{"formula": "adsorbed C2H5 on the Al/Ir-terminated (110) surface of IrAl", "case": "1.02 nm² cell", "xc": "optB88-vdW//rev-vdW-DF2", "remark": "not checked against measurements; a forced packing, past saturation", "mean formation energy per adsorbate (9.8 per nm², against CH4(g) and H2(g)) [eV]": 2.03}